{"formula": "Na3LiPtO4", "sg": "Cm", "xc": "DFT (PBEsol)", "energy of mixing from Li4PtO4 and Na4PtO4 in the I4/m structure [meV/atom]": 23.30}